Simulation summary

formula	space group	system	theory	remark	result
orthorhombic AgSbS(1 0 0) surface	Pnma, no. 62	thickness t = 6.2 Å	r2SCAN	-	surface energy 0.3 J/m2
tetragonal Ti<sub>2</sub>FeCoSb<sub>2</sub>	P-4m2, no. 115	-	PBEsol	-	D(E) averaged from about 0.4 eV below to about 0.4 eV above E<sub>F</sub> 1.011 states/eV per atom; spin polarization near the Fermi level -24.74 %; largest atomic spin magnetic moment 0.791 μB
LaTaN2O	Pmc21	Ca substituting for La (8-fold site), 1 in 8	r²SCAN+D3(BJ)	-	net spin magnetisation per cell 1 μB; largest atomic spin magnetic moment 0.173 μB
rhombohedral PdSnSe<sub>2</sub>(11-20) surface	R-3m, no. 166	thickness t = 7.9 Å	rVV10	-	E<sub>vac</sub> − E<sub>F</sub> 4.7 eV
LiMnPO4	Cmcm	neutral P vacancy, 28-atom cell, from the pure elements	BLYP	not the ground state; doubtful: it includes the strain energy of another functional's geometry	defect formation energy 5.6 eV
cubic Mn<sub>2</sub>CoSb(1 1 0) surface	F-43m, no. 216	thickness t = 4.2 Å	vdW-DF-cx	-	E<sub>vac</sub> − E<sub>F</sub> 4.4 eV
alpha-cristobalite BeF<sub>2</sub>	-	neutral fluorine self-interstitial (F<sub>i</sub>), 48-site supercell	HSE06	-	maximum host-atom displacement Δr<sub>max</sub> 0.841 Å
NaCl-type NpAs(0 0 1) surface	-	thickness t = 11.4 Å	PBEsol+SOC	-	surface energy 1.1 J/m2
cubic LaPt<sub>4</sub>Zn	F-43m, no. 216	neutral nitrogen interstitial (N<sub>i</sub>), 24-site supercell	r2SCAN	-	maximum host-atom displacement Δr<sub>max</sub> 0.502 Å
Sn6Ge2Te3Se5	I4/mmm	-	optB88-vdW	doubtful: it includes the strain energy of another functional's geometry	ΔE<sub>f</sub> -0.3 eV atom⁻¹
hexagonal Ti<sub>4</sub>SbN<sub>2</sub>S	P-6m2, no. 187	neutral nitrogen vacancy (V<sub>N</sub>), 32-site supercell	r2SCAN	-	mean radial displacement of the defect's first coordination shell (positive outward) 0.060 Å; maximum host-atom displacement Δr<sub>max</sub> 0.068 Å
Y2Zn6Ge3	P-62m	-	PBEsol	-	V/N 17 Å³/atom
tetragonal YScCu	I4mm, no. 107	neutral scandium vacancy (V<sub>Sc</sub>), relative to the pure elements, supercell of 27 atoms	r²SCAN+SOC	doubtful: it includes the strain energy of another functional's geometry	defect formation energy 1.4 eV
tetragonal PtAgCu<sub>2</sub>	P4/mmm, no. 123	nickel on the silver site (Ni<sub>Ag</sub>), 1 of 8 replaced	SevenNet-l3i5 (machine-learned potential)	-	substitution energy E<sub>sub</sub> 0.3 eV
monoclinic TaMoReSe<sub>6</sub>	Cm, no. 8	2D sheet, layer count 2	r²SCAN+D3(BJ)	-	cleavage energy 0.5 J/m2
orthorhombic Fe<sub>3</sub>CoPtNi<sub>3</sub>	Fmmm, no. 69	copper on the nickel site (Cu<sub>Ni</sub>) (site 1 of 3), 16.7% Cu doping	LDA	doubtful	net spin magnetisation per cell 21.87 μB
monoclinic Ba<sub>3</sub>IrO<sub>6</sub>	C2/m, no. 12	-	revTPSS	doubtful: it includes the strain energy of another functional's geometry	ΔE<sub>f</sub> -2.0 eV atom⁻¹
Al2CS	I-42d	(110) surface, 10.6 Å film	WC	-	ionization potential (IP) 5.2 eV
monoclinic W<sub>2</sub>SnS<sub>5</sub>Te	Cm, no. 8	2D sheet, layer number N = 1	rVV10	-	ΔE<sub>f</sub> -0.4 eV atom⁻¹
orthorhombic RhPtPdSn	Pmmm, no. 47	neutral tin vacancy (V<sub>Sn</sub>), 32-site supercell	HSE06	-	D(E) averaged from about 0.4 eV below to about 0.4 eV above E<sub>F</sub> 0.668 states/eV per atom
tetragonal WSiO<sub>4</sub>	I4<sub>1</sub>md, no. 109	-	HSE06	-	computed band-gap energy 1.8 eV
orthorhombic YNi<sub>5</sub>B<sub>2</sub>	Immm, no. 71	neutral yttrium vacancy (V<sub>Y</sub>), 32-site supercell	PBEsol	-	D(E) averaged from about 0.4 eV below to about 0.4 eV above E<sub>F</sub> 0.536 states/eV per atom
cubic Ag<sub>4</sub>BiSb	F-43m, no. 216	neutral antisite bismuth on the antimony sublattice (Bi<sub>Sb</sub>), relative to the pure elements, supercell of 48 atoms	HSE06	doubtful: it includes the strain energy of another functional's geometry	defect formation energy -0.3 eV
monoclinic Li<sub>4</sub>Sn<sub>2</sub>SO<sub>5</sub>	Cm, no. 8	-	PBEsol	-	excess enthalpy over a mechanical mixture of Cmc21 Li<sub>2</sub>SnO<sub>3</sub> and Cmc21 Li<sub>2</sub>SnS<sub>3</sub> 35.56 meV/atom